formula, symmetry, method, result
PdNi5, Cmmm, DFT-r2SCAN, imaginary part of the interband dielectric function at 0.5 eV 51; imaginary part of the interband dielectric function at 0.75 eV 35; imaginary part of the interband dielectric function at 1 eV 33; imaginary part of the interband dielectric function at 1.25 eV 37; imaginary part of the interband dielectric function at 1.5 eV 30; imaginary part of the interband dielectric function at 2 eV 21
Y3La3CaSe8, R-3m, r²SCAN+rVV10, imaginary part of the interband dielectric function at 0.5 eV 3.2; imaginary part of the interband dielectric function at 0.75 eV 1.3; imaginary part of the interband dielectric function at 1 eV 1.8; imaginary part of the interband dielectric function at 1.25 eV 4.3; imaginary part of the interband dielectric function at 1.5 eV 1.8; imaginary part of the interband dielectric function at 2 eV 2.0
CaSnSb, P4/nmm, r²SCAN+rVV10, imaginary part of the interband dielectric function at 3 eV 11; imaginary part of the interband dielectric function at 5 eV 7.4
CuPdRhMg3Y3, P-6, DFT-r2SCAN, imaginary part of the interband dielectric function at 3 eV 11; imaginary part of the interband dielectric function at 5 eV 4.8